When the (011) facet of YAcSe$_{3}$ (Cmcm, orthorhombic) is calculated with r2SCAN+rVV10, the γ$_{surf}$ is 0.7 J m⁻². When the (101) facet of Ti$_{3}$W$_{3}$Be$_{4}$Si$_{2}$ (Amm2, orthorhombic) is calculated with r2SCAN, the γ$_{surf}$ is 3.1 J m⁻². When the (011) surface of CuTcO4 (Cmcm) is calculated with r2SCAN+U+rVV10, the γ$_{surf}$ is 0.4 J m⁻². When the (110) facet of LiBi$_{3}$O$_{8}$ (Immm, orthorhombic) is calculated with r2SCAN+rVV10, the γ$_{surf}$ is 0.8 J m⁻². We ran r2SCAN on the (331) facet of half-Heusler TaFeSb (NM calculation) (remark: may be polar) and found that its γ$_{surf}$ is 2.4 J m⁻². We ran r2SCAN on the (210) facet of TiGe$_{23}$N$_{32}$ (P$\bar{4}$3m, cubic) (remark: may be polar) and found that its γ$_{surf}$ is 2.1 J m⁻². When the (211) facet of BeAl$_{2}$Si$_{2}$O$_{8}$ (I4$_{1}$/acd, tetragonal) is calculated with r2SCAN, the γ$_{surf}$ is 1.8 J m⁻². We ran r2SCAN on the (001) facet of CoAlGeO$_{5}$ (Cc, monoclinic) (NM calculation) (remark: may be polar) and found that its γ$_{surf}$ is 1.8 J m⁻². We ran r2SCAN on the (01$\bar{1}$8) facet of Sr$_{2}$Ir$_{5}$Ga$_{2}$ (R$\bar{3}$m, rhombohedral) and found that its γ$_{surf}$ is 1.6 J m⁻². We ran r2SCAN on the (150) surface of Zn2AlSiPSe4 (C2221) and found that its γ$_{surf}$ is 0.6 J m⁻². We ran r2SCAN on the (111) surface of W4Te11SeO48 (P-1) (remark: may be polar) and found that its γ$_{surf}$ is 1.3 J m⁻². When the (10$\bar{1}$2) facet of BaMo$_{3}$N$_{6}$ (P$\bar{6}$2m, hexagonal) is calculated with r2SCAN (remark: perhaps lowered by a distortion), the γ$_{surf}$ is 0.4 J m⁻². We ran PBEsol on the (11$\bar{2}$) facet of Ti$_{2}$Ir$_{3}$Ga (C2/m, monoclinic) and found that its γ$_{surf}$ is 2.0 J m⁻². We ran r2SCAN on the (11$\bar{2}$) facet of La$_{2}$Be$_{2}$O$_{5}$ (C2/c, monoclinic) (remark: may be polar) and found that its γ$_{surf}$ is 1.2 J m⁻². When the (110) surface of Fe2Co3Pd5 (P4/mmm) is calculated with r2SCAN, the γ$_{surf}$ is 2.0 J m⁻². When the (001) surface of SrRh2As2 (I4/mmm) is calculated with r2SCAN, the γ$_{surf}$ is 0.7 J m⁻². When the (110) surface of Ti6InGa (Pm-3) is calculated with PBEsol, the γ$_{surf}$ is 2.1 J m⁻². When the (100) facet of SrWO$_{4}$ (P2$_{1}$/c, monoclinic) is calculated with r2SCAN+rVV10, the γ$_{surf}$ is 0.5 J m⁻². We ran r2SCAN on the (11$\bar{2}$0) facet of Co$_{5}$Ge (P$\bar{6}$2m, hexagonal) and found that its γ$_{surf}$ is 1.8 J m⁻². We ran r2SCAN on the (051) facet of Hf$_{3}$Pt$_{3}$GaSn$_{2}$ (Imm2, orthorhombic) and found that its γ$_{surf}$ is 1.8 J m⁻². When the (211) surface of OsTeSe (P213) is calculated with r2SCAN (remark: may be polar), the γ$_{surf}$ is 1.3 J m⁻². When the (110) facet of Y$_{2}$Ni$_{2}$O$_{7}$ (Fd$\bar{3}$m, cubic) (NM calculation) is calculated with r2SCAN, the γ$_{surf}$ is 2.0 J m⁻². When the (210) facet of V$_{2}$TcSi (F$\bar{4}$3m, cubic) is calculated with PBEsol, the γ$_{surf}$ is 2.6 J m⁻². We ran r2SCAN on the (321) surface of Ag3CdO4 (P-43n) and found that its γ$_{surf}$ is 0.9 J m⁻².